Calculated properties

Formula & Functional & Result \\
\hline
TiN/HfO2 (1.8 nm)/SiO2 (0.5 nm) with 2 Al in the cap plane and 2 N in the oxygen plane & PBE & threshold voltage 0.284 V; log10 of the gate leakage -2.61 A/cm²; channel charge 7.62 10¹²/cm²; effective work function 4.48 eV; work of separation 5.39 J/m² \\
TiC/HfO2/SiO2 heterostructure (t_HfO2 = 2.8 nm, t_SiO2 = 0.4 nm) whose cap, oxygen and contact planes respectively contain 3 Ta, 3 vacant site(s) and 4 vacant site(s) & drift-diffusion with the PBEsol/HSE06 barrier & threshold voltage 0.490 V; channel charge 3.24 10¹²/cm² \\